DFT results

Within hybrid DFT (HSE06), BaHfS3 (P3m1) is found to have a theoretical band gap of 2.30 eV.

wurtzite ZnS (initialized in the wurtzite phase) was studied in DFT-PBEsol (remark: doubtful: it includes the strain energy of another functional's geometry), where its relative energy E_rel vs. the P63mc (form 1) polymorph equals 1.94 meV atom⁻¹.

Li2NbOsO6 (R-3) was studied in MACE-MPA-0 (machine-learned potential), where its elastic stiffness constant C44 equals 80.97 GPa.

Within DFT (LDA), BaFe2SnO6 (R3) is found to have a theoretical minimum direct band gap of 0.282 eV.

VTiGe2 (Immm) was studied in DFT-PBE, where its E_form equals -0.29 eV atom⁻¹.

Within PBE+D3(BJ), 1T-TaSe2 (P-3m1) (at a pressure of 2 GPa) (remark: without LO-TO splitting) is found to have a highest-frequency Γ mode without LO–TO splitting of 273 cm-1.

SrPbTi2O6 (Imm2) (+3% strain applied along the [001] axis) was studied in DFT (r2SCAN), where its direction-averaged hole mass m_h (harmonic mean) equals 1.157 m_e, its E_strained − E_unstrained equals 4.815 meV atom⁻¹ and its uniaxial stress (+ tensile, − compressive) equals 3.984 GPa.

Dy9Co2As4 (P4/mbm) was studied in DFT-PBE, where its volume equals 23.3 A^3/atom.

Within RPBE, LiPbN (P42/mmc) (at 1.5 GPa) is found to have a density of states within about 0.2 eV of the Fermi energy of 0.243 states/eV per atom.

Within PET-OMat-S (machine-learned potential), HfZrNbN3 (P-3m1) (under biaxial strain of +1.5% in the (0001) plane) is found to have a volume of 11.8 A^3/atom.

Within DFT (LDA), a 2D form of ordered AlSe0.5S0.5 is found to have an electron effective mass of 0.52 m_e.

Within DFT-PBE, a 2D form of HfZrTaSe6 (biaxial in-plane strain ε = +0.75%) is found to have a workfunction of 4.98 eV.